Task: estimate the r²SCAN result for Pd-site Co (10-fold site) in CaPd₁₂ (No. 191) (1 of 36 replaced).
Answer: lattice parameter a 5.226 Å, unit cell dimension c 9.003 Å, avg. dopant–NN distance (10 neighbors) 2.624 Å and volume change per atom -0.491 %

Q: What does PBEsol+DMFT give for Hf-site Pd in Hf₂Ge (No. 140) (1 of 16 replaced)?
A: The highest long-lived on-site d-electron moment in the paramagnetic (PM) phase is 0.027 Bohr magnetons and the largest instantaneous d-shell moment m_inst is 0.816 Bohr magnetons.

Task: estimate the PET-OMat-S (machine-learned potential) result for a (101)-oriented surface of Sn₄SbAs₂ (No. 121) (d_slab = 5.2 Å).
Answer: surface energy 0.36 J/m2

Q: What does HSE06 give for Pt₂Al₃ (No. 164)?
A: The mean density of states in a window of roughly ±0.4 eV centred on E_F is 0.168 states/eV per atom.

Q: What does r²SCAN give for a neutral N vacancy in Ti3HfCN3 (Pm-3m) (32-atom cell)?
A: The mean density of states in a window of roughly ±0.4 eV centred on E_F is 0.366 states/eV per atom.

Task: estimate the MACE-MPA-0 (machine-learned potential) result for In-site Co in Pd₃In (No. 221) (1 of 8 replaced).
Answer: energy of substitution 2.07 eV

Q: What does r²SCAN+D3(BJ) give for a (110)-oriented surface of NaCl-type ScSe (d_slab = 9.5 Å)?
A: The surface energy is 1.14 J/m2.

Q: What does HSE06 give for a (110)-oriented surface of Nb₅IrRh₄ (No. 123) (d_slab = 8.0 Å)?
A: The mean density of states in a window of roughly ±0.2 eV centred on E_F is 0.776 states/eV per atom.

Task: estimate the r²SCAN result for NaTiIrSn (No. 216).
Answer: onset energy of strong light absorption (abs. coeff. 10/μm) 1.708 eV, reflectance (589 nm) 59.80 %, real part of the complex refractive index at 589 nm 5.980, imaginary part of the refractive index at 589 nm 3.284, real part of the complex refractive index at 193 nm 1.867 and imaginary part of the refractive index at 193 nm 2.146

Task: estimate the CHGNet 0.3.0 (machine-learned potential) result for Ba₃MnSb₂O₆ (No. 164).
Answer: Voigt–Reuss–Hill shear modulus 7.26 GPa, Hill-averaged Young's modulus 20.63 GPa, elastic stiffness coefficient c11 66.13 GPa, elastic stiffness coefficient c12 41.90 GPa, elastic stiffness coefficient c13 25.53 GPa and elastic stiffness coefficient c33 71.92 GPa

Task: estimate the MACE-MPA-0 (machine-learned potential) result for a neutral Sc vacancy in Sc3SnO (Pm-3m) (35-atom cell, from the pure elements).
Answer: formation energy 0.48 eV

Q: What does HSE12 give for a (100)-oriented surface of Sn₅SSe₄ (No. 12) (d_slab = 6.0 Å)?
A: The computed lowest direct band-gap energy E_dir is 1.403 eV.

Q: What does PBEsol give for neutral antisite Sc on the Zn sublattice in ScZn₂Ga (No. 123) (supercell of 32 atoms)?
A: The mean density of states in a window of roughly ±0.4 eV centred on E_F is 0.562 states/eV per atom.

Q: What does r²SCAN+SOC give for Au₅Cu₄ (No. 139)?
A: The mean density of states in a window of roughly ±0.2 eV centred on E_F is 0.272 states/eV per atom.

Task: estimate the PBEsol result for a (11-20)-oriented surface of Sc₄Au₂AgGa (No. 166) (d_slab = 11.9 Å).
Answer: mean density of states in a window of roughly ±0.2 eV centred on E_F 0.887 states/eV per atom

Q: What does HSE06 give for a (11-20)-oriented surface of Ca₄N₂BrI (No. 166) (d_slab = 3.7 Å)?
A: The computed band gap is 2.04 eV.